TaI5* + Si* → TaI4* + SiI* on Si-terminated TaSi2(10-12)
functional: rev-vdW-DF2
remark: a lower path, on which other bonds change too, may exist; the barrier may be far too high, as the path may not begin at the reactant's lowest pose
transition-state Ta–I bond length for the bond being broken: 4.80 Å
I···Si distance in the TS geometry (bond making): 2.63 Å
abs(ν_imag) at the TS, rigid slab: 22 cm⁻¹
net Bader charge of the adsorbate at the transition state: -0.49 e
zero-point energy correction to the forward activation energy: -0.01 eV

elementary step Ta(NH3)I2* → Ta(NH3)I* + I* on the N-terminated (10-11) surface of ε-phase TaN
functional: rev-vdW-DF2
transition-state Ta–I bond length for the bond being broken: 3.30 Å
abs(ν_imag) at the TS, rigid slab: 17 cm⁻¹
net Bader charge of the adsorbate at the transition state: 0.29 e
zero-point energy correction to the forward activation energy: -0.01 eV